Calculated properties

trigonal TiNb₃Al₂C₂ [P3̄m1, no. 164], (0001) in-plane biaxial strain of +2% by PET-OMAD-S (machine-learned potential) => volume 14.5 Å³ per atom